First-principles data

titanium molybdenum silicide TiMoSi (No. 189), (10-10) slab, d_slab = 5.9 Å / HSE12s / electron work function: 4.14 eV
intermetallic Au5Al (10-10) surface (No. 189), d_slab = 4.3 Å / PBEsol (remark: doubtful: the k-mesh, or the interpolation on it, may be too coarse) / electron work function: 5.04 eV
NbCo3Al2 (P4/mmm), (101) surface, 10.6 Å film / v2-sregTM / electron work function: 4.18 eV
Fe2Al (I4/mmm), (100) surface, 5.7 Å film / PBEsol / electron work function: 3.97 eV
Ga2TeS, Va_Ga^0 defect (next to 1 Ga, 2 S and 1 Te) in a sheet, 32 atoms/cell / r2SCAN (remark: doubtful) / electron work function: 5.74 eV
intermetallic Mg2PdAu8 (110) surface (No. 12), d_slab = 11.6 Å / HSE06 / electron work function: 4.36 eV
Sc2NbZn (P4/mmm), (110) surface, 8.7 Å film / BLYP / electron work function: 2.59 eV
hafnium zirconium niobium sulfide HfZrNbS6 (No. 149), nanosheet, 4 layers thick / rVV10 / electron work function: 5.56 eV
intermetallic MnFe2Ni3 (010) surface (No. 38), d_slab = 6.9 Å / r2SCAN / electron work function: 4.42 eV
yttrium palladium telluride Y5PdTe4 (No. 87), (100) slab, d_slab = 9.5 Å / TASK / electron work function: 2.34 eV
rhodium zinc boride Rh6Zn5B (No. 71), (001) slab, d_slab = 18.4 Å / AM05 (remark: doubtful) / electron work function: 4.31 eV
Mg5Hf3 (P4/mmm), (110) surface, 6.6 Å film / MS0 / electron work function: 3.53 eV
intermetallic Sc5Ag4Zn (101) surface (No. 123), d_slab = 6.6 Å / PBEsol / electron work function: 3.43 eV
PuSbTe (100) surface (No. 129), d_slab = 6.4 Å / PBEsol / electron work function: 4.17 eV
intermetallic Ag8Cu (001) surface (No. 2), d_slab = 6.1 Å / r2SCAN (remark: doubtful) / electron work function: 4.16 eV
intermetallic Ni8InSn2 (001) surface (No. 71), d_slab = 10.9 Å / HSE06 / electron work function: 4.58 eV